When Al2S3 (Cmc21) is calculated with r2SCAN+rVV10, the net magnetization is 0.0 μB per atom. We ran r2SCAN+U on VBeO2 (P3m1) and found that its net magnetization is 0.0 μB per atom.